interstitial O in amorphous InGaZnO4 of low density (4.75 g/cm³), at a site where it rests at charge 0 as a peroxide ion, with O bonded to Zn at 1.92 Å, In at 2.20 Å, and O bonded to In at 2.14 Å, In at 2.31 Å; HSE06 (remark: a learned potential made the glass; not checked against measurements, and a related check on crystals missed; a single hole may be bound too weakly; one site in one model; includes a lasting rearrangement of the glass); trap depth Ec − Et (2−/−) 1.36 eV; trap level Et − Ev (2−/−) 1.40 eV